DFT results

We ran DFT-r2SCAN on an O atom (bonded to 2 Ga and 2 Zn; 3.76 Å from the defect) at an O vacancy (charge +2; the missing O was bonded to 2 In and 1 Ga; nearest metals In at 2.5 Å, In at 2.6 Å, Ga at 2.6 Å, Ga at 3.2 Å and Zn at 3.2 Å) in amorphous InGaZnO4 (cooled at 3 K/ps) (remark: not checked against measurements; a learned potential made the glass; without the cell's charged background, about 0.2 eV higher per unit of positive charge; with the core hole its sign may differ) and found that its initial-state O 1s core-level shift (CLS) from the mean O binding energy in the defect-free film is 1.03 eV and its O 1s BE shift (initial state only, same atom, defective minus pristine) is 0.10 eV.